Computed values

r2SCAN run on CdZn3SSe3 (Cm, monoclinic) finished: average distance from the Cd site to its 4 nearest neighbors = 2.602 angstrom